AuIn2S3Cl [R-3m] / r2SCAN / mean electron mass: 0.12 electron masses